Computed values

At the LDA on r²SCAN+rVV10 geometries level, a slab model of the monoclinic ZrO2 (001) surface (P21/c, free-standing, 6 cation layers) (2×1 cell, bare, doped with 1 Sn for Zr per 54 Å² cell, dopants in the second cation layer) (remark: not checked against measurements) shows a solution energy (taking up rutile SnO2 and giving off monoclinic ZrO2) of 0.364 eV per Sn and a change on doping in the vacuum-level step (face near the dopants minus far face) of 0.12 eV.